First-principles data

Ru(Me-amd)(CO) adsorbed on Ru(0001) precovered with 9.8 O per nm², 1.02 nm² cell, Me-amd: N,N'-dimethylacetamidinate by RPBE//rev-vdW-DF2 (remark: the same calculation in rev-vdW-DF2 missed its lab check on clean surfaces; it binds differently on the clean surface) => ΔE_ads relative to the clean surface (positive = weaker adsorption) 1.07 eV
one W atom on a free-standing 1H-MoSe2 sheet with an O impurity on one Se site of the upper surface by r2SCAN+rVV10 (remark: this method missed its lab check; a lower state that displaces an atom of the sheet isn't counted) => adsorption energy at the most stable site, relative to the isolated atom (positive = bound) 4.21 eV, ΔE at the most stable site vs. bulk W 4.15 eV, lowest-energy-site energy with respect to an adatom on the pristine monolayer -2.62 eV
a-InGaZnO (In:Ga:Zn = 1:3:2), Ga atom (bonded to 5 O; 3.48 Å from the defect) at an O vacancy holding two H (charge 0; as two H on metals; the missing O was bonded to 1 Ga and 3 Zn; nearest metals Ga at 1.8 Å, Zn at 2.0 Å, Zn at 2.2 Å, Zn at 2.2 Å and Ga at 3.0 Å) by LAK on r2SCAN geometries (remark: such values missed their lab check; a learned potential made the glass) => gallium-71 quadrupolar coupling C_Q -20.6 MHz
bare (100)-oriented silicon surface with asymmetric dimers in a primitive (2×2) pattern, intact adsorbed PH3, θ = 0.85 nm⁻² by r2SCAN on r2SCAN+rVV10 geometries => change in the vacuum energy level from the adsorbate-free to the adsorbate-covered surface -0.78 eV
Ir (Fm-3m), interstitial He at the intrinsic stacking fault on (111) by r2SCAN (remark: not checked against measurements) => minimum segregation energy over the fault sites (E_seg < 0 when bound) -0.307 eV
gaseous MoMeCl2, name: dichloro(methyl)molybdenum by ωB97X-D3(BJ) => Mo Hirshfeld charge 0.57 e, Hirshfeld charge of the methyl ligand -0.12 e, Hirshfeld charge on each Cl atom -0.23 e, Mo Hirshfeld spin population 2.73, Hirshfeld spin population on the methyl ligand 0.06, Hirshfeld spin population on each Cl atom 0.11
homogeneous gas-phase silylation step AlH(CH3)2 + SiH2Cl2 → AlH(SiHCl2)(CH3) + CH4 by PW6B95-D3(BJ)//ωB97X-D3(BJ) (remark: not checked against measurements) => 298 K reaction enthalpy -10.2 kJ mol⁻¹
metathesis reaction MoF6 + SiH2Cl2 → MoHF5 + SiHCl2F in the gas phase by transition-state theory with Eckart tunneling on r2SCAN-D4//ωB97X-D3(BJ) (remark: not checked against measurements) => common logarithm of the high-pressure limiting rate coefficient in cm³ molecule⁻¹ s⁻¹ at 100 °C -25.9, common logarithm of the high-pressure limiting rate coefficient in cm³ molecule⁻¹ s⁻¹ at 200 °C -23.6, common logarithm of the high-pressure limiting rate coefficient in cm³ molecule⁻¹ s⁻¹ at 300 °C -22.1, common logarithm of the high-pressure limiting rate coefficient in cm³ molecule⁻¹ s⁻¹ at 400 °C -21.0
single B-for-Nb substitution 1.2 Å under the terminating Si plane of NbSi2(10-12), boron relaxes away from the ideal site by RPBE on rescaled rev-vdW-DF2 geometries (remark: the same calculation in rev-vdW-DF2 missed its lab check on pure metals; metastable, as the impurity lies lower away from the site; reference state: metastable, as the impurity lies lower away from the site) => energy of the impurity at this site relative to the same kind of site 4.1 Å deep (negative means more stable here) -1.49 eV
Si nitride Si-N bond cleavage by OH⁻ (Si(NH2)(OH)2-NH2 cluster, aqueous phase), with 3 extra explicit water molecules and 1 M etchant, via an associative route by LC-ωPBE-D3(BJ)/SMD//B3LYP-D4 (remark: this method missed its lab check) => G(reactant complex) − G(separated reactants) at 25 °C 5.4 kJ mol⁻¹, Gibbs free energy difference ΔG at 25 °C of transition state 1 (Si-O formation accompanied by H transfer) with respect to the sum of the isolated reactants 54.3 kJ mol⁻¹, ΔG for forming the first intermediate, an adduct, from the separate reactants at 25 °C 29.8 kJ mol⁻¹, G(TS2) − G(separated reactants) for H transfer at 25 °C 39.0 kJ mol⁻¹, ΔG(separated reactants → adduct Int2) at 25 °C 14.6 kJ mol⁻¹, relative Gibbs energy of the third transition state (hydrogen transfer, 25 °C, separated reactants = 0) 20.6 kJ mol⁻¹
gaseous Ti(SH)3, name: tris(sulfanyl)titanium by ωB97M-V without VV10//ωB97X-D3(BJ) => permanent dipole moment 1.09 D
amorphous In2O3 (a-In2O3), In atom (bonded to 4 O; to 5 O without the defect; 2.72 Å from the defect) at interstitial H (charge -1; as H on metal; nearest metals In at 1.9 Å, In at 1.9 Å, In at 2.7 Å, In at 2.7 Å and In at 3.4 Å) by LAK on r2SCAN geometries (remark: such values missed their lab check, which had only other elements; a learned potential made the glass; usually not the lowest form at this charge; includes a lasting rearrangement of the glass; the sign means little, as η is near 1) => nuclear quadrupole interaction constant C_Q(¹¹⁵In) 276 MHz